First-principles data

polar orthorhombic (Pca21) ZrO2 with Ti on 12.5% of the cation sites, (001) film at 0% biaxial strain, one quasi-random Zr28Ti4O64 cell | r²SCAN+rVV10 | crystal density 5.863 g/cc | ω_eff of the polar phonons 279 cm⁻¹
wurtzite Al0.75Sc0.25N with Mg on 8.33% of the cation sites and Si on 8.33% of the cation sites, stress-free, one quasi-random Al28Sc12Si4Mg4N48 cell | r²SCAN+rVV10 | crystal density 3.343 g/cc | effective polar phonon frequency (⊥ c) 615 cm⁻¹ | effective polar phonon frequency along the c axis 498 cm⁻¹
polar orthorhombic (Pca21) HfO2 with Al on 6.25% of the cation sites and compensating vacancies on 1.56% of the O sites, (001) film at +2% biaxial strain, one quasi-random Hf30Al2O63 cell | r²SCAN+rVV10 | crystal density 9.849 g/cc | ω_eff of the polar phonons 276 cm⁻¹
P42/nmc Hf0.5Zr0.5O2 containing 6.25 cation% Y, 3.12 cation% Ti and compensating vacancies on 1.56% of O sites, stress-free, one quasi-random Zr15Hf14Y2TiO63 cell | r²SCAN+rVV10 | crystal density 7.949 g/cc | ω_eff of the polar phonons 225 cm⁻¹